formula	symmetry	method	result
As5 F1 La6	C2/m, no. 12	r²SCAN+rVV10	R(450 nm) 30 %; R(550 nm) 31 %; R(633 nm) 29 %; R(650 nm) 29 %
Ni1 Pt1 Se4	P2/m, no. 10	r²SCAN+rVV10	bulk elastic modulus 56 GPa
Ag3 F6 Ge1 I2	C2/m, no. 12	r2SCAN	L* 31; CIE a* 3; CIE b* -6; C* (CIELAB color) 7
Al1 Ca2	I4/mmm, no. 139	r2SCAN	d_NN(Ca–Al) 3.22 Å
Ga2Te5	Cmc21	r²SCAN+rVV10	mean atoms-in-molecules (AIM) basin volume for Ga 17.3 Å³; mean atoms-in-molecules (AIM) basin volume for Te 38.4 Å³
Ag3 Ge3 P6 Sn2	I4̄3m, no. 217	r2SCAN	modulus of rigidity 36.7 GPa; Young's modulus 93.8 GPa; Poisson coefficient 0.28; mass density 5.47 g/cm3; B 70.1 GPa; elastic anisotropy index Aᵁ 0.65
Ca1 Cs4 O12 Pu3	Im3̄m, no. 229	r2SCAN	spontaneous magnetization 0.21 T
half-Heusler NiZnSb	-	r2SCAN	interband ε_2 at 3 eV 15; interband ε_2 at 5 eV 10